Calculated properties

Compound & Case & Theory & Remark & Activation energy for migration under hydrostatic strain, volume change -1.5% [eV] & Activation energy for migration under hydrostatic strain, volume change +1.5% [eV] & E$_{m}$ at +2% biaxial (001) in-plane strain [eV] & Activation energy for migration with uniaxial stress along [100] giving -1% strain [eV] & Activation energy for migration with uniaxial stress along [100] giving +1% strain [eV] \\
\hline
sinoite (disilicon dinitride oxide) & Ni interstitial migration, path: the lowest for long-range travel along one line, charge 0 & r2SCAN & a rival form or path lies close; not checked against measurements & 0.722 & 0.623 & 0.647 & 0.669 & 0.665 \\